Calculated properties

Compound, Case, Theory, Remark, 0 K bond dissociation energy [eV]
gas-phase dissociation Zr(OMe)4(OH2) → Zr(OMe)3(OH2) + OCH3, -, PBE0-D3(BJ)//ωB97X-D3(BJ), not checked against measurements, 4.64
gas-phase dissociation In(NMe3) → In + NMe3, -, PBE0-D3(BJ)//ωB97X-D3(BJ), not checked against measurements, 0.41
the gas-phase dissociation Ir(MeCp)(cod) → Ir(MeCp) + cod, "cod: 1,5-cyclooctadiene", ωB97M-V//ωB97X-D3(BJ), not checked against measurements, 5.22
unimolecular gas-phase decomposition of SiH2(NiPr2) to SiH2 + NiPr2, -, ωB97M-V//ωB97X-D3(BJ), not checked against measurements, 2.80
gas-phase dissociation AlMe(NCO) → Al(NCO) + CH3, -, B2GP-PLYP-D3(BJ)//ωB97X-D3(BJ), not checked against measurements, 1.50
the gas-phase dissociation MnCl(CO)2 → Mn(CO)2 + Cl, -, PBE0-D3(BJ)//ωB97X-D3(BJ), not checked against measurements, 4.12
gas-phase ScFCl2 fragmenting into ScFCl and atomic chlorine, -, PBE0-D3(BJ)//ωB97X-D3(BJ), not checked against measurements, 5.16
BCl2 + BCl2 dissociation channel of the isolated B2Cl4 molecule, parent molecule: diboron tetrachloride, r²SCAN-D4//ωB97X-D3(BJ), not checked against measurements, 3.94
unimolecular gas-phase decomposition of Ni(CO)3(OH2) to Ni(CO)3 + H2O, -, PBE0-D3(BJ)//ωB97X-D3(BJ), not checked against measurements, 0.19
gas-phase dissociation GeMe2I → GeMe2 + I, -, CCSD(T)//ωB97X-D3(BJ), not checked against measurements; a structure keeps a stray imaginary mode, 1.83
gas-phase dissociation InMe2(iPr) → InMe2 + iPr, -, CCSD(T)//ωB97X-D3(BJ), not checked against measurements, 2.35
the gas-phase dissociation W(NO) → W + NO, -, CCSD(T)//ωB97X-D3(BJ), not checked against measurements; some of this molecule's thresholds have a large triples correction; a ground state's spin is unsure, 2.91